According to SevenNet-l3i5 (machine-learned potential), BaAu2VSe4 (I222) (remark: without LO-TO splitting) has a highest optical phonon frequency at Γ of 285 cm⁻¹.

According to PBEsol, WRaF6 (R-3m) (remark: doubtful: it relaxed to a cell whose proportions differ from the given one's by over 8%; without LO-TO splitting) has a highest optical phonon frequency at Γ of 613 cm⁻¹.

At the SevenNet-0 (machine-learned potential) level, Ni3GeSi2 (P21/m) (remark: without LO-TO splitting) shows a highest optical phonon frequency at Γ of 387 cm⁻¹.

At the PBEsol level, IrMgP (Pnma) (remark: without LO-TO splitting) shows a highest optical phonon frequency at Γ of 443 cm⁻¹.

At the PET-OMat-S (machine-learned potential) level, Zn3Mg2SSe4 (Cm) (remark: without LO-TO splitting) shows a highest optical phonon frequency at Γ of 323 cm⁻¹.

According to PBEsol, Ir5VNb4 (P4/mmm) (remark: without LO-TO splitting) has a highest optical phonon frequency at Γ of 276 cm⁻¹.

According to PET-OMat-S (machine-learned potential), Zn2Y3Si4 (C2/m) (remark: without LO-TO splitting) has a highest optical phonon frequency at Γ of 423 cm⁻¹.

At the PBEsol level, V2Sc (I4/mmm) (remark: without LO-TO splitting) shows a highest optical phonon frequency at Γ of 281 cm⁻¹.

At the r²SCAN level, CuRhIrBa (R3m) (remark: without LO-TO splitting) shows a highest optical phonon frequency at Γ of 221 cm⁻¹.

At the PET-OMat-S (machine-learned potential) level, CoFe5Mn2 (I4mm) (remark: without LO-TO splitting) shows a highest optical phonon frequency at Γ of 292 cm⁻¹.

According to rVV10, WTaSe4 (Pmma) (remark: without LO-TO splitting) has a highest optical phonon frequency at Γ of 268 cm⁻¹.

At the EAM (force field) level, AlCuPt (P-3m1) (remark: without LO-TO splitting) shows a highest optical phonon frequency at Γ of 282 cm⁻¹.

According to PBEsol, ZrSc3 (P4/mmm) (remark: without LO-TO splitting) has a highest optical phonon frequency at Γ of 189 cm⁻¹.

At the PET-OMat-S (machine-learned potential) level, K2CsBr3 (Immm) (remark: without LO-TO splitting) shows a highest optical phonon frequency at Γ of 108 cm⁻¹.

At the r²SCAN level, CrPd8 (I4/mmm) (remark: not the ground state; without LO-TO splitting) shows a highest optical phonon frequency at Γ of 198 cm⁻¹.

According to PET-MAD-S 1.6 (machine-learned potential), InAgPtSc (F-43m) (remark: without LO-TO splitting) has a highest optical phonon frequency at Γ of 200 cm⁻¹.